Relaxed structures from a DFT study of the gas-phase ligand exchange Ru(CH3)Cp(CO)2 + Al(CH3)3 → Ru(CH3)2(CO)2 + Al(CH3)2Cp

They can include metastable forms and fragments. Learned potentials proposed many of the starting structures.

A free molecule (4 C, 6 H, 2 O and 1 Ru atoms, singlet), relaxed in ωB97X-D3(BJ):
13
pbc="F F F"
Ru 0.189 0.771 -0.201
C 1.486 -0.611 -1.043
H 1.078 -0.816 -2.057
H 1.622 -1.584 -0.546
H 2.491 -0.162 -1.175
C -1.28 -0.63 -0.019
H -1.78 -0.58 -1.009
H -0.863 -1.639 0.111
H -2.036 -0.444 0.758
C -1.056 2.153 0.4
O -1.787 2.934 0.8
C 0.79 0.439 1.461
O 1.147 0.168 2.519

The reactants' complex (1 Al, 11 C, 17 H, 2 O and 1 Ru atoms, singlet), relaxed in ωB97X-D3(BJ):
32
pbc="F F F"
Ru -0.439 -0.544 0.892
C -0.695 -2.408 1.913
H -0.077 -2.422 2.823
H -0.429 -3.29 1.312
H -1.752 -2.5 2.201
C -2.148 0.47 1.884
H -3.125 0.006 2.004
C -1.064 0.414 2.818
H -1.06 -0.135 3.758
C 0.02 1.16 2.287
H 0.992 1.305 2.758
C -0.389 1.707 1.023
H 0.204 2.36 0.387
C -1.726 1.283 0.784
H -2.316 1.523 -0.099
C -1.203 -1.483 -0.541
O -1.749 -2.07 -1.355
C 1.303 -1.229 0.696
O 2.352 -1.681 0.692
Al 0.831 0.433 -1.619
C 1.335 -1.22 -2.568
H 2.052 -1.862 -2.031
H 0.486 -1.848 -2.881
H 1.844 -0.903 -3.498
C 2.352 1.501 -0.936
H 3.167 1.461 -1.681
H 2.785 1.136 0.011
H 2.111 2.569 -0.796
C -0.691 1.413 -2.407
H -0.416 1.675 -3.445
H -1.615 0.813 -2.479
H -0.941 2.364 -1.906

An intermediate (1 Al, 11 C, 17 H, 2 O and 1 Ru atoms, singlet), relaxed in ωB97X-D3(BJ):
32
pbc="F F F"
Ru 1.302 0.049 -0.017
C 2.267 -1.209 -1.394
H 2.047 -0.883 -2.422
H 1.904 -2.243 -1.28
H 3.363 -1.233 -1.284
C 0.303 1.137 2.209
H 1.282 1.321 2.652
C -0.203 1.772 1.064
H 0.255 2.61 0.539
C -1.605 1.371 0.91
H -2.347 2.02 0.431
C -1.902 0.543 2.06
H -2.874 0.085 2.262
C -0.754 0.371 2.807
H -0.65 -0.257 3.693
C 2.629 1.326 -0.336
O 3.44 2.102 -0.561
C 2.335 -0.751 1.321
O 2.967 -1.279 2.115
Al -1.152 -0.019 -0.532
C 0.138 0.856 -1.891
H 0.004 0.142 -2.719
H 1 1.476 -2.154
H -0.702 1.584 -1.951
C -0.233 -1.683 0.249
H -1.203 -1.719 0.791
H 0.429 -2.187 0.958
H -0.322 -2.34 -0.631
C -2.686 -0.643 -1.562
H -3.438 -1.126 -0.915
H -2.399 -1.379 -2.332
H -3.194 0.188 -2.081
